Calculated properties

* shorted capacitor of wurtzite Al0.67Sc0.33N (0001) on Ti-ended TiN(111) and under W(110), 8 cation planes thick, ordered alloy with zigzag chains of the rarer cation, rock-salt TiN and bcc W strained to fit the film, abrupt single-domain model, polarized toward the top interface: PBEsol on r2SCAN+rVV10 geometries (remark: not checked against measurements; the bottom electrode is strained by up to 5.6%) E_z in the film (+z along the out-of-plane polarization) 4.1 MV/cm
* zero-bias MIM junction of FE Hf0.5Zr0.5O2(001) (Pca2_1) with Mo(110) on both sides, 8 cation planes thick, ordered alloy, bcc Mo strained to fit the film, single domain, polarization counted from cubic fluorite, with Sn in place of all the outermost cations at its top interface, polarized toward the top interface: PBEsol on r2SCAN+rVV10 geometries (remark: not checked against measurements; an interface reacted) E_z in the film (+z along the out-of-plane polarization) 1.0 MV/cm